Simulation summary

A (010) slab of AgCrSrTe3 (P21/m, monoclinic) (film 8.4 angstroms in thickness) was studied in r2SCAN+rVV10, where its maximum site-projected spin moment equals 3.427 μB.